Calculated properties

| compound | symmetry | system | theory | computed band gap [eV] |
|---|---|---|---|---|
| rhombohedral Ag2Cu3 | R-3m | at the lattice parameters of Rh2Cu3 | HSEsol | 0.00 |
| orthorhombic Fe5CoPt4 | Cmmm | - | r2SCAN | 0.00 |
| In3Ga3PAs5 | R3 | +0.5% uniaxial strain along [0001] | PBEsol | 0.00 |
| trigonal Mo4SeTe7 | P3m1 | biaxial ε_∥ = -2.4%, (0001) plane | rev-vdW-DF2 | 0.50 |